DFT results

r²SCAN run on Y0.75Bi0.25VO4 (space group I4_1/amd), configurationally random alloy finished: mean nearest-neighbour Y–O distance = 2.37 Å, mean nearest-neighbour Bi–O distance = 2.43 Å